First-principles data

Pt2Pd3Cu (space group P4/mmm) was studied in WC, where its density of states within about 0.2 eV of the Fermi energy equals 1.554 states/eV per atom.

Si4GeSn3 (space group P3m1) was studied in WC, where its density of states within about 0.2 eV of the Fermi energy equals 0.027 states/eV per atom.